With PET-MAD-S 1.6 (machine-learned potential), we obtain for KLiHgS2 (space group I-4m2) a bulk modulus of 27 GPa.
Calculations on InYO3 (space group Pnma, no. 62) with MACE-MPA-0 (machine-learned potential) yield a bulk modulus of 147 GPa.
Calculations on TaZr4ScSi4 (space group P4/m, no. 83) with DFT (PBEsol) yield a bulk modulus of 145 GPa.
With SevenNet-0 (machine-learned potential), we obtain for LuLiS2 (space group P-3m1, no. 164) a bulk modulus of 45 GPa.
With SevenNet-l3i5 (machine-learned potential), we obtain for IrPtGe2 (space group Pmc21, no. 26) a bulk modulus of 149 GPa.
Calculations on CuFe2MnN (space group P4/mmm, no. 123) with MACE-MPA-0 (machine-learned potential) yield a bulk modulus of 175 GPa.
Calculations on YLa2Mg (space group P4mm, no. 99) with SOGGA yield a bulk modulus of 33 GPa.
Calculations on antiperovskite AlLa3N (space group Pm-3m, no. 221) with PET-OMAD-S (machine-learned potential) yield a bulk modulus of 65 GPa.
Calculations on Ga2RbCsS4 (space group C2, no. 5) with DFT (PBEsol) yield a bulk modulus of 16 GPa.
With PET-MAD-S 1.6 (machine-learned potential), we obtain for CsK2Na2H5 (space group C2/m) a bulk modulus of 12 GPa.
With vdW-DF, we obtain for VAu3Te4 (space group P-43m, no. 215) a bulk modulus of 29 GPa.
With DFT (PBEsol), we obtain for ScLa3Se4O4 (space group C2, no. 5) a bulk modulus of 92 GPa.
With SevenNet-l3i5 (machine-learned potential), we obtain for kesterite-type ZnCu2GeSe4 a bulk modulus of 59 GPa.
With DFT (PBEsol), we obtain for GaZnTaGe (space group I-4m2, no. 119) a bulk modulus of 142 GPa.
With MACE-MPA-0 (machine-learned potential), we obtain for SnTiLi4N4 (space group C2/m, no. 12) a bulk modulus of 113 GPa.
Calculations on HfCuSn (space group P4/nmm) with SevenNet-l3i5 (machine-learned potential) (remark: doubtful: it relaxed to a cell whose proportions differ from the given one's by over 8%) yield a bulk modulus of 96 GPa.